Computed values

[DFT-HSE06] wurtzite AlN (P63mc, No. 186), defect pair of a Be dopant on an Al site and a Mg dopant on an Al site, charge 0, spin 1, about C1 symmetry, nucleus: Be with 3 N at 1.68 to 1.70 Å, part of the defect, 2.58 Å from the atom with the most spin: isotropic ⁹Be hyperfine coupling a = 3.47 MHz, axial ⁹Be hyperfine coupling b (A∥ = a + 2b) = -0.43 MHz, quadrupole coupling eQVzz/h of ⁹Be = 2.03 MHz, field-gradient asymmetry η = 0.32, net spin on the atom (in its Voronoi cell) = 0.005 electrons, net s spin on the atom (in its PAW sphere) = -0.005 electrons
[PBE0-D3(BJ) on r2SCAN+rVV10 geometries] vitreous Al2SiO5, reaction Si-O + H2 → Si-H + H-O of one molecule with one Si-O bond, single site picked for low TS energy, d(Si–O) = 1.57 Å, attacked Si coordination 4 O, leaving O coordination 1 Si + 1 Al, ∠Si–O–Al = 147° (remark: a learned potential made the glass): calculated gap of the cell at Γ (before the molecule comes) = 6.51 eV, calculated gap of the cell at Γ (with the molecule beside it, before it reacts) = 6.61 eV
[RPBE//r2SCAN+rVV10] bare monoclinic ZrO2(-111), reaction Zr(NMe2)4 → Zr(NMe2)3* + NMe2* (dissociative adsorption), 1.33 nm² supercell (remark: r2SCAN+rVV10 missed its lab check on barriers; a higher saddle may lie on the way; a lower path may exist; other bonds change too; the saddle covers only a later part of the step): activation barrier (from the adsorbed state) = 0.85 eV, transition-state energy (relative to the separated reactants) = 0.85 eV
[DFT-r2SCAN] a-In-Ga-O (cation ratio In:Ga = 1:5), Ga atom (bonded to 5 O; 3.51 Å from the defect) at an O vacancy (charge 0; the missing O was bonded to 4 Ga; nearest metals Ga at 1.5 Å, Ga at 2.0 Å, Ga at 2.3 Å, Ga at 2.4 Å and Ga at 3.3 Å) (remark: such values missed their lab check; a learned potential made the glass): quadrupole coupling C_Q of ⁷¹Ga = -21.7 MHz, field-gradient asymmetry η = 0.72
[r2SCAN+rVV10] an adatom of Ni on free-standing monolayer GaTe (remark: the same atoms are lower as another defect; not checked against measurements): binding energy of the free neutral atom to the sheet (positive if bound) = 2.97 eV
[DFT-r2SCAN] zinc blende Ge0.5Si0.5, P interstitial, modeled as ordered, charge state q = -1: distance from P to Ge (the 2nd nearest Ge) = 2.79 Å, stretching force constant between P and Ge (the 2nd nearest Ge) = 1.5 eV/Å², distance from P to Ge (the 3rd nearest Ge) = 3.00 Å, stretching force constant between P and Ge (the 3rd nearest Ge) = 1.5 eV/Å², distance from P to Si (the 3rd nearest Si) = 3.06 Å, stretching force constant between P and Si (the 3rd nearest Si) = -0.1 eV/Å²
[HSE06-D3(BJ)//r2SCAN+rVV10] fluorinated bixbyite Y2O3(111), with 3.1 F per nm², reaction Y(NMe2)* + 2 F* → Y vacancy + YF2(NMe2)(g) at a top Y atom (originally bonded to 3 O and 3 F), 1.94 nm² cell (remark: not checked against measurements): desorption energy of the etch product = 7.98 eV
[DFT-PBEsol] SiO2(101) (α-cristobalite, 4.9 single silanols/nm²), band of the Si-O stretch of OH bonded to Si (the lower in wavenumber of 2 such; one mode per cell) at the reacting site after the step Zn-O-H* + HfCl4 → Zn-O-HfCl3* + HCl (earlier: ZnMe2 binds at O-H and loses Me as CH4, then H2O replaces the grafted group's Me with OH, releasing CH4), cell area 1.6 nm² (remark: not checked against measurements; the product may have lower forms): infrared intensity (per cell, field normal to the surface) = 79 km/mol
[DFT-HSE06] ordered Hf0.5Zr0.5O2 (Pc, No. 7), defect pair of a F dopant on an O site and a F dopant on an O site, polar orthorhombic phase, Hf and Zr in alternate (001) planes, charge -1, spin 1/2, on the O site with 1 Hf and 2 Zr at a mean 2.11 Å and the O site with 1 Hf and 2 Zr at a mean 2.11 Å, about C1 symmetry, nucleus: Zr with 5 O at 2.17 to 2.80 Å and 2 F at 2.20 to 2.32 Å, with the most spin (remark: hardly checked against measurements for such a metal; this charge is never the stable one; much of the isotropic part may be the PAW potential's error; the isotropic part is numerically unsure by about 3 MHz; the orbital term is left out, and may be large; the isotropic part lacks core polarization): isotropic ⁹¹Zr hyperfine coupling a = 5.17 MHz
[r2SCAN ΔSCF] anatase (TiO2), Bi dopant on a Ti site, charge -1, atom: Ti with 6 O at 1.91 to 2.01 Å, 3.2 Å from the defect (remark: such values missed their lab check, which had only other elements): core-level Ti 2p binding-energy shift (relative to the perfect crystal) = -0.57 eV, initial-state part of the Ti 2p shift (relative to the perfect crystal) = -0.33 eV, final-state (screening) part of the Ti 2p shift (relative to the perfect crystal) = -0.24 eV
[optB88-vdW//rev-vdW-DF2] elementary step SiH2Cl2* → SiHCl2* + H* on Mo3Si(110) (Si termination) with PF3 pre-adsorbed at 3.7 per nm², surface cell area 1.35 nm² (remark: the same calculation in rev-vdW-DF2 missed its lab check on clean surfaces' barriers; the layer rearranges into a higher form than its reference, and a lower one may exist): reverse activation barrier from the separately adsorbed products = 0.36 eV, energy of the transition state relative to the gas-phase reactant = -0.55 eV, energy of the transition state less that on the clean surface, both relative to the gas = 0.74 eV
[DFT-r2SCAN] amorphous In-Ga oxide (In:Ga = 1:1), O atom (bonded to 1 In and 3 Ga; 2.93 Å from the defect) at an O vacancy with one H 3.3 Å away (charge -1; as H on metal; the missing O was bonded to 1 In and 2 Ga; the metals nearest to the vacant site are In at 1.5 Å, Ga at 1.7 Å, Ga at 2.7 Å, Ga at 3.5 Å and In at 3.7 Å) (remark: not checked against measurements; a learned potential made the glass; metals trap two of the electrons, and in HSE06 such forms are almost never as stable as charge +1; without the cell's charged background, about 0.2 eV higher per unit of positive charge; with the core hole its sign may differ): initial-state O 1s binding-energy shift (relative to its element's mean in the defect-free film) = 0.12 eV, initial-state O 1s binding-energy shift (relative to the same atom without the defect) = 0.15 eV
[r2SCAN+rVV10] ML PbTe (structure type: SnS), high-symmetry nonpolar form, relaxed lattice (remark: not checked against measurements; it has no polar well): energy relative to the polar form = 0.00 meV per 4-atom cell
[DFT-r2SCAN] polar orthorhombic (Pca21) HfO2 with La on 6.25% of the cation sites and Nb on 6.25% of the cation sites, (001) film at 0% biaxial strain, one quasi-random Hf28La2Nb2O64 cell, uniform polarization reversal with the polar and spacer layers swapping roles (remark: not checked against measurements): switching barrier = 53.2 meV per formula unit, energy of the reversed state relative to the start, with the dopants left in place = -3.2 meV per formula unit, spontaneous polarization (half the charge switched along c) = 49.7 μC/cm²
[DFT-r2SCAN] amorphous Ga-Zn oxide (Ga:Zn = 1:1), Ga atom (bonded to 5 O at 1.85 to 1.99 Å), defect-free, quenched sample 8 (remark: such values missed their lab check; a learned potential made the glass): quadrupole coupling C_Q of ⁷¹Ga = 14.1 MHz, field-gradient asymmetry η = 0.82
[HSE06-D3(BJ) on r2SCAN+rVV10 geometries] bilayer of GaSe-type GaInS2 (S-Ga-In-S from the bottom) on ZrS2 in AbC CbbC stacking, registry given bottom first, anions in caps, strained to a shared lattice constant a (remark: not checked against measurements): electrostatic potential step (vacuum above minus below) = -345.7 mV